Computed values

With MACE-MPA-0 (machine-learned potential), we obtain for hexagonal CaGa2Bi2 (P6_3/mmc, no. 194) an E_form of -0.29 eV per atom.
Calculations on trigonal SrCu2PbSb2 (P-3m1, no. 164) with LDA yield an E_form of -0.32 eV per atom.
Calculations on monoclinic Pb2Hg2SeTe3 (Cm, no. 8) with PBEsol (remark: doubtful: it relaxed to a cell whose proportions differ from the given one's by over 8%) yield an E_form of -0.22 eV per atom.
Calculations on trigonal Cd5MgS5Te (P3m1, no. 156) with MACE-MPA-0 (machine-learned potential) yield an E_form of -0.72 eV per atom.
Calculations on monoclinic CaSe2 (C2/c, no. 15) with r2SCAN yield an E_form of -1.45 eV per atom.
Calculations on La2Y4Li5Cd (I4/mmm) with SevenNet-l3i5 (machine-learned potential) yield an E_form of 0.07 eV per atom.
With HSE06, we obtain for cubic Ti2MoCu (Fm-3m, no. 225) (remark: doubtful: it includes the strain energy of another functional's geometry) an E_form of -0.05 eV per atom.
With PBEsol, we obtain for hexagonal InYGa (P-62m, no. 189) an E_form of -0.56 eV per atom.